Q: What does r2SCAN+D3(BJ) give for Li2Ga2S3Se (R3m, #160)?
A: The volumetric mass density is 3.386 g/cc, the avg. NN distance r_NN is 2.434 Å, the a-axis lattice constant is 3.553 Å, the lattice parameter c is 44.19 Å and the avg. NN distance at the Li site (4 neighbors) is 2.521 Å.

Q: What does GGA-PBEsol give for Ti3Fe6In2Ga (Immm, #71)?
A: The volumetric mass density is 8.326 g/cc, the avg. NN distance r_NN is 2.509 Å, the a-axis lattice constant is 4.178 Å, the lattice constant b is 5.921 Å, the lattice parameter c is 12.54 Å and the average bond length from In to its 8 closest atoms is 2.596 Å.

As measured, BaFCl (tetragonal, P4/nmm) has a density of 4.51 g/cm³ (291 K).
Q: What does r2SCAN meta-GGA give for BaFCl (P-6m2, #187)?
A: The volumetric mass density is 4.299 g/cc, the avg. NN distance r_NN is 2.808 Å, the a-axis lattice constant is 4.374 Å, the lattice parameter c is 4.471 Å and the avg. NN distance at the Cl site (12 neighbors) is 3.373 Å.

Q: What does r2SCAN meta-GGA give for Ga2SbN2As (P3m1, #156)?
A: The volumetric mass density is 5.851 g/cc, the avg. NN distance r_NN is 2.138 Å, the a-axis lattice constant is 3.797 Å, the lattice parameter c is 8.276 Å and the avg. NN distance at the Sb site (4 neighbors) is 2.183 Å.

Task: estimate the GGA-PBEsol result for Ca5MgLa4 (P2/m, #10).
Answer: volumetric mass density 3.600 g/cc, avg. NN distance r_NN 3.583 Å, a-axis lattice constant 6.345 Å, lattice constant b 3.724 Å, lattice parameter c 15.34 Å and conventional-cell β 96.87 degrees

Task: estimate the r2SCAN meta-GGA result for SrSbH (R3m, #160).
Answer: volumetric mass density 4.363 g/cc, avg. NN distance r_NN 2.136 Å, a-axis lattice constant 5.050 Å, lattice parameter c 10.88 Å and average distance from the Sb site to its first coordination shell 1.746 Å

Q: What does r2SCAN meta-GGA give for CdSn3Se4 (Pm-3m)?
A: The volumetric mass density is 6.225 g/cc, the avg. NN distance r_NN is 2.968 Å, the a-axis lattice constant is 5.937 Å, the average bond length from Cd to its 6 closest atoms is 2.968 Å and the average bond length from Sn to its 6 closest atoms is 2.968 Å.

Task: estimate the r2SCAN meta-GGA result for Nb2Ta2CN2 (Imm2, #44).
Answer: volumetric mass density 11.56 g/cc, avg. NN distance r_NN 2.143 Å, a-axis lattice constant 4.403 Å, lattice constant b 4.425 Å, lattice parameter c 8.665 Å and average distance from the Ta site to its first coordination shell 2.183 Å

Q: What does r2SCAN meta-GGA give for CaSiP2 (I-42d, #122)?
A: The volumetric mass density is 2.495 g/cc, the avg. NN distance r_NN is 2.401 Å, the a-axis lattice constant is 6.594 Å, the lattice parameter c is 7.967 Å and the average bond length from Ca to its 4 closest atoms is 2.895 Å.

Q: What does r2SCAN+D3(BJ) give for AsH (Ama2, #40)?
A: The volumetric mass density is 3.773 g/cc, the avg. NN distance r_NN is 1.523 Å, the a-axis lattice constant is 3.651 Å, the lattice constant b is 4.739 Å, the lattice parameter c is 7.726 Å and the average distance from the As site to its first coordination shell is 1.523 Å.

Q: What does r2SCAN meta-GGA give for HfAs (R3m, #160)?
A: The volumetric mass density is 10.64 g/cc, the avg. NN distance r_NN is 2.675 Å, the a-axis lattice constant is 3.732 Å, the lattice parameter c is 19.68 Å and the avg. NN distance at the Hf site (6 neighbors) is 2.709 Å.

Q: What does r2SCAN meta-GGA give for MnPt (Pmma, #51)?
A: The volumetric mass density is 13.81 g/cc, the avg. NN distance r_NN is 2.717 Å, the a-axis lattice constant is 4.533 Å, the lattice constant b is 2.861 Å, the lattice parameter c is 4.637 Å and the avg. NN distance at the Mn site (12 neighbors) is 2.780 Å.